First-principles data

With HSE06, we obtain for MoCoNi2Si5 [I-4m2] a density of states within about 0.2 eV of the Fermi energy of 0.270 states/eV per atom. Calculations on a neutral strontium-on-magnesium antisite defect (5-fold site) in Sr$_{2}$Mg$_{3}$GaSn$_{4}$ [P$\bar{4}$m2] (cell size N$_{atoms}$ = 30) with MGGAC yield a density of states within about 0.4 eV of the Fermi energy of 0.201 states/eV per atom. With r²SCAN, we obtain for a substitutional platinum impurity at the lithium site in layered lithium niobite (1-in-8 replacement) (remark: doubtful) a substitution energy E$_{sub}$ of 6.06 eV. With HSE06, we obtain for MgHgZn$_{2}$S$_{4}$ [Cm] a computed band gap E$_{g}$ of 2.03 eV. With r²SCAN, we obtain for a substitutional antimony impurity at the magnesium site in MgZnSe$_{2}$ [I$\bar{4}$2d] (1-in-8 replacement) (remark: doubtful: the moment doesn't fit the electron count, so bands are partly filled on this k-mesh) a total spin moment m$_{s}$ of the cell of 0.705 Bohr magnetons and a maximum site-projected spin moment of 0.214 Bohr magnetons. With LDA, we obtain for the (110) facet of Zr$_{2}$TaFe [P4mm] (10.9 Å thick film) a work function Φ of 3.65 eV. Calculations on a substitutional nitrogen impurity at the sulfur site (site 6 of 6) in HfTiS$_{3}$Se [Cm] (1-in-18 replacement) with rev-vdW-DF2 (remark: doubtful: it includes the strain energy of another functional's geometry) yield a substitution energy E$_{sub}$ of 0.99 eV. With HSE06, we obtain for a neutral hafnium monovacancy in Hf$_{4}$Mn [I4/m] (Hf-rich environment, 25 atoms per supercell) (remark: doubtful: it includes the strain energy of another functional's geometry) a formation energy of 2.86 eV. With PBEsol, we obtain for the (001) facet of manganese monoboride (MnB) [Cmcm] (17.6 Å thick film) a work function Φ of 4.66 eV. Calculations on a neutral platinum-on-yttrium antisite defect in YRhPtSi$_{2}$ [P4/nmm] (40-atom simulation cell, with respect to the elemental phases) with HSE06 (remark: doubtful: it includes the strain energy of another functional's geometry) yield a formation energy of 3.85 eV. With HSE06, we obtain for the (010) facet of Sr$_{3}$Pd$_{2}$Sn$_{3}$ [C2/m] (4.7 Å thick film) a computed band gap E$_{g}$ of 0.00 eV. Calculations on I substituting for Te in AgHg2InTe4 [I-42m] (1 in 16) with LDA (remark: doubtful: it includes the strain energy of another functional's geometry) yield a substitution energy E$_{sub}$ of -0.12 eV.